Calculations on CsHgTlCl6 (space group P312) with mBJ yield a mean electron effective mass of 2.42 electron masses.
With GGA-PBEsol, we obtain for AgCuZnSiS4 (space group I-4) a mean electron effective mass of 0.19 electron masses.